Formula	Case	Theory	Remark	Result
substitutional Ta on the Hf site paired with N on the O site at the 180° domain wall on (100) in o-phase HfO$_{2}$ (space group 29, Pca2₁)	with the tetragonal pattern reversed and the polar layers in register, charge 0, defect at (0, 0, 0) and (0.25, -0.25, 0.25) of the non-polar parent's cell, 3-fold O site, one defect per 51 Å² of wall	PBEsol on r²SCAN+rVV10 geometries	not checked against measurements; the wall slides freely from some places	binding energy to the wall (positive if they attract) 0.089 eV
polar orthorhombic Pca2₁ HfO$_{2}$ with an O vacancy at the 180° domain wall on (010)	with the tetragonal pattern reversed and the polar layers in register, which is locally Pbca, at +1% biaxial strain across the polar axis, charge +2, defect at (0.25, 0.75, 0.25) of the non-polar parent's cell, 3-fold O site, one defect per 53 Å² of wall	HSE06 on r²SCAN+rVV10 geometries	not checked against measurements; uncorrected for its images' field, which can attract the wall	binding energy to the wall (positive if they attract) -0.001 eV; size of its energy difference between the two domains 0.000 eV
cerium substituted on the hafnium site at the 180° domain wall on (010) in ferroelectric Pca2_1 Hf$_{0.5}$Zr$_{0.5}$O$_{2}$	with the tetragonal pattern kept and the polar layers in register, cations ordered in planes that alternate along c, charge 0, defect at (0, 0, 0) of the non-polar parent's cell, one defect per 53 Å² of wall	LDA on r²SCAN+rVV10 geometries	not checked against measurements; the wall slides freely from some places	binding energy to the wall (positive if they attract) 0.395 eV
Mg in place of Ti paired with a vacancy of O at the 180° domain wall on (100) in tetragonal BaTiO3	with a and b clamped to SrTiO3, charge 0, defect at (0.5, 0.5, 0.5) and (0.5, 0.5, 0) of the non-polar parent's cell, one defect per 65 Å² of wall	r²SCAN on r²SCAN+rVV10 geometries	not checked against measurements; the defect partly reverses its neighbours	binding energy to the wall (positive if they attract) 0.022 eV; size of its energy difference between the two domains 0.038 eV
Gd in place of Al at the 180° domain wall on (10-10) in wurtzite AlN	the zigzag inversion boundary IDB*, charge 0, one defect per 185 Å² of wall	PBEsol on r²SCAN+rVV10 geometries	not checked against measurements	binding energy to the wall (positive if they attract) 0.055 eV; size of its energy difference between the two domains 0.000 eV
yttrium substituted on the hafnium site at the 180° domain wall on (010) in ferroelectric Pca2_1 HfO$_{2}$	with the tetragonal pattern kept and the polar layers in register, at -2% biaxial strain across the polar axis, charge -1, defect at (0, 0, 0) of the non-polar parent's cell, one defect per 52 Å² of wall	HSE06 on r²SCAN+rVV10 geometries	not checked against measurements; the wall is held partway through a step, so it depends on the defects' spacing; uncorrected for its images' field, which can attract the wall	binding energy to the wall (positive if they attract) 0.202 eV